Computed values

compound & space group & method & remark & formation energy per atom [eV per atom] \\
\hline
Cd$_2$PbZnSe$_4$ & I$\bar{4}$2m & rSCAN & doubtful: it includes the strain energy of another functional's geometry & -0.66 \\
Sn$_2$GeSi$_2$ & R$\bar{3}$m & HSE06 & doubtful: it includes the strain energy of another functional's geometry & 0.17 \\